{"compound": "Zn-substituted polar orthorhombic ZrO2 with Zn on 6.25% of cation sites and 3.12% of the O sites vacant to compensate it", "system": "σ = 0, Zr30Zn2O62 SQS (one configuration), monodomain, direction 1 = longest axis, direction 3 = +P defined from the fluorite structure", "method": "DFT (PBEsol)", "remark": "not checked against measurements", "piezoelectric constant e33 [C/m²]": -1.02, "piezoelectric constant e31 [C/m²]": -0.82, "piezoelectric constant e32 [C/m²]": -1.39, "piezoelectric constant e15 [C/m²]": -0.03, "piezoelectric constant e24 [C/m²]": 0.85}
{"compound": "wurtzite-type Al0.67Sc0.33N containing Hf at 18.8% of cation sites and charge-balancing cation vacancies at 6.25% of cation sites", "system": "0 GPa, Al20Sc16Hf9N48 quasirandom supercell, single configuration, one polar domain", "method": "r2SCAN+rVV10", "remark": "not checked against measurements", "piezoelectric constant e33 [C/m²]": 5.17, "piezoelectric constant e31 [C/m²]": -0.91, "piezoelectric constant e15 [C/m²]": -0.04, "piezoelectric constant e31,f of a clamped film [C/m²]": -6.39}
{"compound": "polar orthorhombic (Pca21) HfO2 with uncompensated vacancies on 6.25% of the O sites", "system": "stress-free, Hf32O60 cell, single domain, axis 1 the long one and 3 along the polarization as counted from fluorite", "method": "r2SCAN meta-GGA", "remark": "not checked against measurements", "piezoelectric constant e33 [C/m²]": -1.77, "piezoelectric constant e31 [C/m²]": -1.49, "piezoelectric constant e32 [C/m²]": -1.41, "piezoelectric constant e15 [C/m²]": -0.17, "piezoelectric constant e24 [C/m²]": 0.68}
{"compound": "Sc-doped wurtzite GaN with Sc on 4.17% of cation sites", "system": "0 GPa, Ga46Sc2N48 quasirandom supercell, single configuration, one polar domain", "method": "HSE06 hybrid DFT", "remark": "not checked against measurements", "piezoelectric constant e33 [C/m²]": 0.85, "piezoelectric constant e31 [C/m²]": -0.43, "piezoelectric constant e15 [C/m²]": -0.29, "piezoelectric constant e31,f of a clamped film [C/m²]": -0.66}
{"compound": "polar orthorhombic (Pca21) ZrO2 with In on 12.5% of the cation sites and Nb on 12.5% of the cation sites", "system": "stress-free, one quasi-random Zr24In4Nb4O64 cell, single domain, axis 1 the long one and 3 along the polarization as counted from fluorite", "method": "DFT-LDA", "remark": "not checked against measurements", "piezoelectric constant e33 [C/m²]": -1.94, "piezoelectric constant e31 [C/m²]": -1.99, "piezoelectric constant e32 [C/m²]": -1.82, "piezoelectric constant e15 [C/m²]": -0.28, "piezoelectric constant e24 [C/m²]": 0.78}
{"compound": "Ga-doped wurtzite Al0.67Sc0.33N with Ga on 16.7% of cation sites", "system": "(0001) film, εxx = εyy = +3%, single SQS cell (Al24Sc16Ga8N48), single ferroelectric domain", "method": "r2SCAN+rVV10", "remark": "not checked against measurements", "piezoelectric constant e33 [C/m²]": 3.41, "piezoelectric constant e31 [C/m²]": -0.62, "piezoelectric constant e15 [C/m²]": -0.08, "piezoelectric constant e31,f of a clamped film [C/m²]": -3.31}
{"compound": "wurtzite Al0.75Sc0.25N with O on 12.5% of the anion sites and compensating vacancies on 4.17% of the cation sites", "system": "stress-free, one quasi-random Al34Sc12N42O6 cell, single domain", "method": "r2SCAN meta-GGA", "remark": "not checked against measurements", "piezoelectric constant e33 [C/m²]": 1.94, "piezoelectric constant e31 [C/m²]": -0.57, "piezoelectric constant e15 [C/m²]": -0.23, "piezoelectric constant e31,f of a clamped film [C/m²]": -1.50}
{"compound": "wurtzite AlN with B on 16.7% of the cation sites and Lu on 16.7% of the cation sites", "system": "stress-free, one quasi-random Al32B8Lu8N48 cell, single domain", "method": "r2SCAN+rVV10", "remark": "not checked against measurements", "piezoelectric constant e33 [C/m²]": 1.63, "piezoelectric constant e31 [C/m²]": -0.65, "piezoelectric constant e15 [C/m²]": -0.23, "piezoelectric constant e31,f of a clamped film [C/m²]": -1.34}
{"compound": "polar orthorhombic (Pca21) ZrO2 with Yb on 18.8% of the cation sites and compensating vacancies on 4.69% of the O sites", "system": "stress-free, one quasi-random Zr26Yb6O61 cell, single domain, axis 1 the long one and 3 along the polarization as counted from fluorite", "method": "DFT-LDA", "remark": "not checked against measurements; the polar phase is strongly distorted; functionals disagree widely", "piezoelectric constant e33 [C/m²]": -0.24}
{"compound": "Ga- and Nb-codoped o-ZrO2 (Pca2₁), Ga at 3.12% and Nb at 3.12% of the cation sublattice", "system": "σ = 0, Zr30GaNbO64 SQS (one configuration), monodomain, direction 1 = longest axis, direction 3 = +P defined from the fluorite structure", "method": "HSE06 hybrid DFT", "remark": "not checked against measurements", "piezoelectric constant e33 [C/m²]": -1.58, "piezoelectric constant e31 [C/m²]": -2.60, "piezoelectric constant e32 [C/m²]": -2.03, "piezoelectric constant e15 [C/m²]": -0.43, "piezoelectric constant e24 [C/m²]": 0.70}
{"compound": "Pca2₁ ZrO2 with 6.25% Si on the cation sites", "system": "coherently strained (111) film, -1% biaxial, disorder represented by one Zr30Si2O64 quasirandom cell, single ferroelectric domain, 1-axis long, 3-axis parallel to the fluorite-referenced polarization", "method": "r2SCAN+rVV10", "remark": "not checked against measurements", "piezoelectric constant e33 [C/m²]": -1.88, "piezoelectric constant e31 [C/m²]": -1.34, "piezoelectric constant e32 [C/m²]": -1.86, "piezoelectric constant e15 [C/m²]": -0.20, "piezoelectric constant e24 [C/m²]": 0.93}
{"compound": "Pca2₁ HfO2 with 6.25% Ce on the cation sites", "system": "coherently strained (111) film, -1% biaxial, disorder represented by one Hf30Ce2O64 quasirandom cell, single ferroelectric domain, 1-axis long, 3-axis parallel to the fluorite-referenced polarization", "method": "DFT-LDA", "remark": "not checked against measurements", "piezoelectric constant e33 [C/m²]": -1.69, "piezoelectric constant e31 [C/m²]": -1.08, "piezoelectric constant e32 [C/m²]": -1.38, "piezoelectric constant e15 [C/m²]": -0.07, "piezoelectric constant e24 [C/m²]": 0.74}